First-principles data

At the r²SCAN+rVV10 level, BaPb2MnSe4 (space group Cmcm) shows a mean Bader charge (Ba) of 1.47 e, a mean Bader charge (Pb) of 0.97 e, a mean Bader charge (Mn) of 1.06 e and a mean Bader charge (Se) of -1.12 e.